Computed values

| crystal | symmetry | case | method | remark | result |
|---|---|---|---|---|---|
| orthorhombic ZrPtGa2 | Pnma, no. 62 | - | MACE-MPA-0 (machine-learned potential) | - | E_f -0.76 eV atom⁻¹ |
| triclinic ZnAl2SeTe3 | P1, no. 1 | - | DFT-PBEsol | - | Voigt–Reuss–Hill shear modulus 21.53 GPa; modulus of elasticity (Hill average) 53.77 GPa; isotropic Poisson ratio (VRH) 0.249 |
| Mg2PN3 | Cmc21 | Re substituting for Mg, 1 in 16 | WC | doubtful: differences from other cells or methods may come from unequal k-meshes, smearings or other settings | largest atomic spin magnetic moment 1.972 μB |
| Ir5Rh | Amm2 | (110) surface, 6.9 Å film | DFT-PBEsol | - | density of electronic states g(E) within roughly 0.2 eV on either side of the Fermi level 1.252 states/eV per atom |
| orthorhombic Sr2CuO3 | Immm, no. 71 | hydrogen-on-oxygen substitution (HO) (next to 2 Cu), 6.67% H doping | DFT-PBEsol | - | density of electronic states g(E) within roughly 0.4 eV on either side of the Fermi level 0.155 states/eV per atom |
| BaRu2Ge2 | Fddd | (100) surface, 6.3 Å film | DFT-r2SCAN | - | surface energy γ 1.38 J/m^2 |
| tetragonal RhGaO4 | I41md, no. 109 | - | DFT-r2SCAN | - | density of electronic states g(E) within roughly 0.4 eV on either side of the Fermi level 0.501 states/eV per atom |
| triclinic Ru2OsP12 | P1, no. 1 | - | DFT-PBEsol | - | volume per atom 15.4 Å3/atom |
| tetragonal Hf4PdCu(110) slab | P4/mmm, no. 123 | 11.2 Å thick layer | r2SCAN+D3(BJ)-ATM | - | work function φ 3.87 eV |
| trigonal Sr3SSe2(11-20) slab | P-3m1, no. 164 | 4.3 Å thick layer | DFT (LDA) | - | ionization potential 4.49 eV |
| monoclinic CaLaAgSe3 | P21/m, no. 11 | - | DFT-PBEsol | - | computed largest energy gap near the Fermi level 0.793 eV; computed E_LUMO − E_HOMO 0.793 eV |
| TiSnS4 | Imma | - | PET-MAD-S 1.6 (machine-learned potential) | - | E_f -1.00 eV atom⁻¹ |
| cubic MgPtIn(110) slab | F-43m, no. 216 | 11.1 Å thick layer | r2SCAN+SOC | doubtful: it includes the strain energy of another functional's geometry | surface energy γ 1.00 J/m^2 |
| monoclinic Ba8AuN2 | C2/m, no. 12 | - | DFT-r2SCAN | - | lattice parameter a 15.97 Å; cell length b 10.16 Å; c 7.464 Å; conventional unit-cell parameter β 92.64 degrees |
| ilmenite-type ZnGeO3 | - | copper-on-germanium substitution (CuGe), on 1 of 8 sublattice sites | DFT-r2SCAN | - | lattice parameter a 4.968 Å; c 13.82 Å; average distance from the dopant site to its 6 nearest neighbors 1.941 Å; volumetric strain based on volume per atom -0.164 % |
| Bi2Te2Se | P21/m | (100) surface, 12.3 Å film | SG4 | - | electron affinity (EA) 4.45 eV |